formula  case  functional  remark  anisotropic hyperfine constant b of ⁹³Nb (A∥ = a + 2b) [MHz]
baddeleyite-type HfO2  fluorine-niobium pair (F_{i}–Nb_{Hf}), charge -2, spin 1, about C1 symmetry, nucleus: Nb with 7 O at 2.07 to 2.33 Å, part of the defect and with the most spin  HSE06 hybrid DFT  transition-metal guests' couplings missed their lab check; the orbital term is left out, and may be large  18.9